First-principles data

With r2SCAN, we obtain for Sc2ZrGa (P4/mmm) a width of hyperbolic range of 0.00 eV and a mean interband ε2 from 800 to 2500 nm of 33. Calculations on Sr3SbBr3 (#221) with r²SCAN + spin-orbit coupling yield a conduction spin splitting coefficient α of 0.00 eV Å. Calculations on LiRhAl2 (Fm-3m) with r2SCAN (remark: metallic, and in good metals electrons carry most of the heat) yield an electronic thermal conductivity by Wiedemann Franz at 300 K of 84 W/(m K), a bulk over shear modulus of 1.98, a longitudinal sound speed of 6.57 km/s, a transverse sound speed of 3.60 km/s, a mean sound speed of 4.02 km/s, a Debye temperature of 503 K and a minimum lattice thermal conductivity of 1.4 W/(m K). Calculations on Ba4CrAs4 (P42/nmc) with HSE06 yield a calculated band gap of 0.60 eV.